DFT results

According to DFT (PBEsol), a (10-10)-cut slab of Pt3GeBi5 (~11 Å thick, indexed on the ordered crystal's axes, outermost Bi replaced by Sb) (remark: doubtful) has a density of states within about 0.2 eV of the Fermi energy of 0.613 states/eV per atom.
According to DFT-LDA, a (1 0 0) slab of Zr3As2 (#62) (10.5 Å slab) has a density of states within about 0.2 eV of the Fermi energy of 0.918 states/eV per atom.
According to HSE06 hybrid DFT, cobalt-site cadmium (Cd_{Co}) in full-Heusler FeCo2Si (substitution level 1/16) has a density of states within about 0.4 eV of the Fermi energy of 0.158 states/eV per atom, a spin polarization near EF of 22.66 %, a net spin magnetisation per cell of 50.92 μ_B and a maximum atom-resolved spin moment of 3.408 μ_B.
According to MACE-MPA-0 (machine-learned potential), Zn substituting for Al in HfAlC2 (P4/mmm) (1 in 8) has a ΔE_sub of 1.87 eV.
At the PET-OMAD-S (machine-learned potential) level, Sn4HfZr3S12 (Pm) shows an E_form of -1.16 eV atom⁻¹.
At the HSE06 hybrid DFT level, a (0 1 0) slab of Na3Fr2I5 (#12) (7.4 Å slab) shows an IP of 5.57 eV.
According to TASK, a neutral gold vacancy (V_{Au}) in AuPt3La4 (#221) (32 atoms/cell) has a density of states within about 0.4 eV of the Fermi energy of 0.486 states/eV per atom.
According to r2SCAN meta-GGA, BaPd5Au7 (C2) has a density of states within about 0.4 eV of the Fermi energy of 0.455 states/eV per atom.
At the HSE06 hybrid DFT level, a (10-10) slab of RhKTe2 (#164) (10.6 Å slab) shows a computed band gap of 0.58 eV.
At the r2SCAN meta-GGA level, a neutral Pd vacancy in LaPdAuAg (R3m) (32-atom cell) shows a density of states within about 0.4 eV of the Fermi energy of 0.400 states/eV per atom.
At the HISS level, the (11-20) surface of In3Ga2As2Sb3 (R3m) (8.8 Å film) (remark: doubtful: it includes the strain energy of another functional's geometry) shows a surface energy of 0.54 J m⁻².
According to DFT (PBEsol), Pt3NiGe2 (#26) has a bulk modulus of 189 GPa.
At the MS-PBEl level, ScPt2Zn3 (P6/mmm) shows a density of states within about 0.4 eV of the Fermi energy of 0.472 states/eV per atom.
At the optPBE-vdW level, tellurium-site selenium (Se_{Te}) in AuPt2Te3 (#164) (substitution level 1/18) shows a density of states within about 0.4 eV of the Fermi energy of 0.403 states/eV per atom.
At the r2SCAN meta-GGA level, a (10-10) slab of Zn2CdSe3 (#157) (18.4 Å slab) shows a surface energy of 0.33 J m⁻².
At the r2SCAN+D3(BJ) level, W3TaS4Se4 (#6) shows a density of states within about 0.4 eV of the Fermi energy of 0.263 states/eV per atom.
At the DFT-LDA level, an isolated sheet of SnZrSe4 (#11) (1 layer thick) (remark: doubtful: it includes the strain energy of another functional's geometry) shows an E_form of -0.78 eV atom⁻¹.
At the HISS level, a neutral hafnium vacancy (V_{Hf}) in Ir3HfB4 (#147) (48 atoms/cell) shows a density of states within about 0.4 eV of the Fermi energy of 0.132 states/eV per atom.
According to r2SCAN meta-GGA, a neutral N vacancy (next to 1 Al and 3 Sc) in Sc2Ga3Al3N8 (Pm) (32-atom cell, from the pure elements) has a formation energy of 4.84 eV.
According to HISS+SOC, a (11-20) slab of SrNa2O2 (#164) (9.4 Å slab) has an IP of 4.73 eV.
According to r2SCAN meta-GGA, Tl2HgSnTe4 (I-42m) has an E_form of -0.30 eV atom⁻¹.
At the r2SCAN meta-GGA level, oxygen-site sulfur (S_{O}) (site 3 of 4) in VTiO4 (#2) (substitution level 1/24) shows a net spin magnetisation per cell of 6 μ_B and a maximum atom-resolved spin moment of 0.784 μ_B.
According to DFT-LDA, a neutral mercury vacancy (V_{Hg}) in Zn2HgCdSe4 (#1) (32 atoms/cell) (remark: doubtful) has a net spin magnetisation per cell of 0.360 μ_B and a maximum atom-resolved spin moment of 0.096 μ_B.
At the PET-OMat-S (machine-learned potential) level, Zn3Ca2Sr2 (#166) (remark: without LO-TO splitting) shows a top zone-centre optical mode of 168 cm⁻¹.
According to rVV10, Er at the In position in InSiTe₃ (#162) (1 in 6) (remark: doubtful: the run may have ended in a false, metastable or unconverged electronic or spin state) has a ΔE_sub of -2.64 eV.
According to r2SCAN+rVV10, WMo3Cu4O14 (#1) (remark: doubtful: it includes the strain energy of another functional's geometry) has a mixing energy relative to Cu2Mo2O7 and Cu2W2O7 in the P-1 structure of -1.875 meV per atom.
According to SevenNet-0 (machine-learned potential), Tb2BiO2 (I4/mmm) has a V/N of 20.8 Å3/atom.
At the r2SCAN meta-GGA level, zinc-site cadmium (Cd_{Zn}) (site 2 of 4) in ordered ZnS0.875Se0.125 (#115) (dopant: Cd, 12.5%) shows a computed largest energy gap near the Fermi level of 2.219 eV and a computed energy gap between occupied and unoccupied states of 2.219 eV.
At the optB88-vdW level, the (100) surface of LiZnPO4 (I-4) (7.1 Å film) shows an electron affinity χ of 3.66 eV.
According to rVV10, a (100)-cut slab of ZnRhSr (roughly 9 angstroms thick, using the ordered phase's crystallographic axes) has a vacuum work function of 3.36 eV.
According to DFT (PBEsol), a neutral Co-on-Al antisite (9-fold site) in CoAl5 (I4/mcm) (24-atom cell, Co-rich) has a formation energy of 0.05 eV.
At the r2SCAN meta-GGA level, Al3GaInSb5 (#1) shows a cell length a of 4.412 Å, a b lattice parameter of 6.241 Å and a c-axis lattice parameter of 11.69 Å.